Calculated properties

r²SCAN predicts that an In atom (bonded to 6 O and 1 H; to 6 O without the defect; 2.43 Å from the defect) at interstitial H (charge -1; as H on metal; nearest metals In at 2.0 Å, In at 2.1 Å, In at 2.1 Å, In at 2.4 Å and In at 4.0 Å) in In-Ga-O in the amorphous phase (In:Ga at. ratio 3:1) (remark: such values missed their lab check, which had only other elements; a learned potential made the glass; usually not the lowest form at this charge) has a ¹¹⁵In quadrupolar coupling constant C_Q of -206 MHz and a η (EFG) of 0.32.
HSE gives Os replacing Si in β-Si<sub>3</sub>N<sub>4</sub> (charge +1, spin 1/2, about Cs symmetry, nucleus: N with 2 Si at 1.74 to 1.76 Å and 1 Os at 1.84 Å, 1.84 Å from the atom with the most spin) a ¹⁴N isotropic hyperfine coupling constant of -1.64 MHz, a ¹⁴N dipolar HFCC A<sub>dip</sub> (A∥ = A<sub>iso</sub> + 2A_dip) of 0.73 MHz, a C<sub>Q</sub>(¹⁴N) of 1.28 MHz, a quadrupole asymmetry parameter of 0.27, a net unpaired spin inside the atomic Voronoi polyhedron of 0.007 electrons and a N<sub>s</sub>↑ − N<sub>s</sub>↓ in the atom's PAW sphere of -0.001 electrons.